First-principles data

Compound	Symmetry	System	Theory	Root-mean-square displacement of Ga along one axis at 298 K by r2SCAN [Å]
YCoGa3Ge	Cmcm	element: Ga	r2SCAN, harmonic	0.09
Zr₂GaN	P6₃/mmc	element: Ga	r2SCAN, harmonic	0.103